{"compound": "CaRhAsF", "space_group": "P4/nmm, no. 129", "system": "v_Ca× defect, 32-atom simulation cell", "method": "PBEsol", "electronic DOS in a window of about ±0.4 eV centered on the Fermi energy [states/eV per atom]": 0.345}
{"compound": "CaSnO3", "space_group": "R-3", "system": "Mo substituting for Sn, 1 in 6", "method": "r2SCAN+rVV10", "net μ_spin per cell [μB]": 2, "maximum site-projected spin moment [μB]": 1.244}
{"compound": "MgCd₃Zn₂Te₂Se₄", "space_group": "Cm, no. 8", "method": "HSE06", "formation enthalpy [eV per atom]": -0.79}
{"compound": "AlBAs₂ (112̄0)", "space_group": "R3m, no. 160", "system": "t_film = 3.7 Å", "method": "optB88-vdW", "calculated minimum vertical band gap [eV]": 1.308}
{"compound": "Hf₂Pt₉Sb", "space_group": "P4/mmm, no. 123", "system": "v_Pt× defect (site 2 of 4), 24-atom simulation cell", "method": "r²SCAN", "average outward relaxation of the first-neighbor shell around the defect [Å]": -0.031, "maximum atomic displacement in the host lattice [Å]": 0.060}
{"compound": "Ti3Nb3C2", "space_group": "Pmm2", "method": "PBEsol", "electronic DOS in a window of about ±0.4 eV centered on the Fermi energy [states/eV per atom]": 0.730, "E_mix (ref. Nb₃C and Ti₃C, both Pmmn) [meV per atom]": 6.900}
{"compound": "Ba₄RhO₆", "space_group": "I4/mmm, no. 139", "system": "Sr_Ba defect (6-fold site), 1 out of 12", "method": "HSE06", "electronic DOS in a window of about ±0.4 eV centered on the Fermi energy [states/eV per atom]": 0.271}
{"compound": "BaSc₂As₂ (101)", "space_group": "I4/mmm, no. 139", "system": "t_film = 12.5 Å", "method": "vdW-DF-cx", "electronic DOS in a window of about ±0.2 eV centered on the Fermi energy [states/eV per atom]": 1.092}
{"compound": "Mg₂PbS₃ (112̄0)", "space_group": "P3̄m1, no. 164", "system": "t_film = 9.5 Å", "method": "r2SCAN+D3(BJ)", "calculated minimum vertical band gap [eV]": 1.201}
{"compound": "LaPdZnGa₂", "space_group": "I4̄m2, no. 119", "method": "SevenNet-0 (machine-learned potential)", "atomic volume [Å³ per atom]": 19.9}
{"compound": "Co₂GaGe₂ (0001)", "space_group": "P3̄m1, no. 164", "system": "t_film = 18.9 Å", "method": "rMS-RPBEl", "calculated bandgap [eV]": 0.00}
{"compound": "Sr₃Ag₂Ga₇", "space_group": "C2/m, no. 12", "system": "v_Ga× defect (site 1 of 3), 36-atom simulation cell", "method": "AM05", "electronic DOS in a window of about ±0.4 eV centered on the Fermi energy [states/eV per atom]": 0.416}
{"compound": "Ga₄Se₃S", "space_group": "P6̄m2, no. 187", "system": "Ga_Se× defect (site 3 of 3), 48-atom simulation cell, with respect to the elemental phases", "method": "r2SCAN+D3(BJ)-ATM", "formation enthalpy [eV]": 3.42}
{"compound": "Au₂AgAl", "space_group": "P4/mmm, no. 123", "system": "Al_Au× defect, 32-atom simulation cell, with respect to the elemental phases", "method": "HSE06", "remark": "doubtful: it includes the strain energy of another functional's geometry", "formation enthalpy [eV]": 0.35}
{"compound": "CoCu", "space_group": "R-3m", "system": "(11-20) surface, 7.4 Å film", "method": "r²SCAN", "mean nearest-neighbour (NN) spacing [Å]": 2.384, "film thickness measured between the outermost atomic centers [Å]": 6.157, "minimum interatomic distance [Å]": 2.320}
{"compound": "Mg₈Au₃Bi₂", "space_group": "Cmmm, no. 65", "system": "v_Mg× defect (11-fold site), 26-atom simulation cell, with respect to the elemental phases", "method": "r²SCAN", "formation enthalpy [eV]": 1.32}
{"compound": "BaAgZn₂Pb", "space_group": "Imm2, no. 44", "method": "r²SCAN", "atomic volume [Å³ per atom]": 25.3}
{"compound": "Sn₂Ge₃Se₄Te (010)", "space_group": "Cm, no. 8", "system": "t_film = 8.2 Å", "method": "HISS+SOC", "calculated minimum vertical band gap [eV]": 1.394}
{"compound": "LiBeN", "space_group": "P21/c", "system": "As substituting for N, 1 in 16", "method": "HSE06", "calculated largest gap near E_F [eV]": 3.292, "calculated E_gap (HOMO-LUMO) [eV]": 3.292}
{"compound": "InSb-IV (110)", "space_group": "Cmcm, no. 63", "system": "t_film = 13.0 Å", "method": "PBEsol", "specific surface energy [J/m2]": 0.64}
{"compound": "Ca₂Mg₃Ir", "space_group": "P6₃/mmc, no. 194", "method": "r2SCAN+D3(BJ)", "formation enthalpy [eV per atom]": -0.23}
{"compound": "La₃Si₂CO₉F₃", "space_group": "Amm2, no. 38", "method": "SevenNet-l3i5 (machine-learned potential)", "remark": "doubtful: the cell and its end members may not have kept one structure", "E_mix (ref. LaCO₃F and LaSiO₃F, both P6̄2m) [meV per atom]": -0.385}
{"compound": "NdCoSi₃", "space_group": "I4mm, no. 107", "method": "HSE06", "calculated bandgap [eV]": 0.00}
{"compound": "YInIr₂O₇", "space_group": "Imma, no. 74", "method": "r²SCAN", "atomic volume [Å³ per atom]": 11.6}